Simulation summary

[DFT (PBEsol)] (Y, Mo) co-doped anatase TiO₂ (2 Y_Ti + 1 Mo_Ti in 16 f.u.), relaxed to zero stress, lowest-energy configuration sampled, SG P1 (remark: not checked against measurements): lowest zone-center optical phonon (48-atom cell, no LO-TO splitting) = 59 cm-1, highest zone-center optical phonon (48-atom cell, no LO-TO splitting) = 932 cm-1